Simulation summary

crystal & system & theory & remark & activation energy from the adsorbed state [eV] & transition-state energy relative to the separated reactants [eV] & reverse activation energy relative to the adsorbed products [eV] \\
\hline
SiO2(101) surface in the α-cristobalite phase with a silanol number of 4.9 OH/nm² (single silanols) & etch step (*O)SiF2(CH3) + H2O(g) → *OH + SiF2(CH3)(OH)(g) (H2O breaking the last Si-O back bond), 1.63 nm² supercell & rev-vdW-DF2//r²SCAN+rVV10 & r2SCAN+rVV10 missed its lab check on barriers & 1.45 & 0.81 & 1.16 \\